Pb2SnZr3O9 (space group P4/mmm) | PBEsol | enthalpy of formation -2.47 eV/atom